Calculations on KCoO2 (space group P63/mmc) with r2SCAN+U yield a bulk modulus B0 of 147 GPa. With r2SCAN, we obtain for Cu2AlSe3 (space group Cc) a bulk modulus B0 of 72 GPa.